ordered Mg0.125Zn0.875Se [No. 216], Rh substitutional on Zn, an ordered alloy, on the 4b site with 4 Se neighbours at a mean 2.47 Å by DFT (r2SCAN) (remark: the spin is unsure) -> unpaired electrons (charge +2) 1, unpaired electrons (charge +1) 2, unpaired electrons (charge 0) 3, unpaired electrons (charge -1) 2, local moment on the Rh atom (charge +2, in its PAW sphere) 0.65 μB, local moment on the Rh atom (charge +1, in its PAW sphere) 1.28 μB
ordered AlSb0.5As0.5 [No. 115], Si substitutional on As, an ordered alloy by r²SCAN+rVV10 -> unpaired electrons (charge 0) 1, unpaired electrons (charge -1) 0.0, local moment on the Si atom (charge 0, in its PAW sphere) 0.03 μB
YAl3N4 [No. 8], Cd substitutional on Y, an ordered alloy by DFT (r2SCAN) (remark: the spin is unsure) -> unpaired electrons (charge +2) 1, unpaired electrons (charge +1) 0.0, unpaired electrons (charge 0) 1, unpaired electrons (charge -1) 0.0
tetragonal barium titanate [No. 99], Be substitutional on Ti by DFT (r2SCAN) (remark: the perfect host is probably unstable at 0 K) -> unpaired electrons (charge +2) 0.0, unpaired electrons (charge +1) 1, unpaired electrons (charge 0) 0.0, unpaired electrons (charge -2) 0.0